When Ti_Si substitutional defect at the coincidence-site interface of tetragonal-phase MoSi₂(110) and Ta-terminated WC-structured TaN(0001) (one solute atom per 0.71 nm², matched at 4:9 surface cells, rotated by 0.1°, TaN strained by 2.8% and 2.5%) is calculated with r2SCAN (remark: not checked against measurements; an idealized interface, with no sites tried inside the TaN; the host has moments that may be an artifact; the conductor would break within itself first), the free surface segregation energy, bulk MoSi₂ substitutional site → MoSi₂ fracture surface (negative when surface-bound) is -1.49 eV.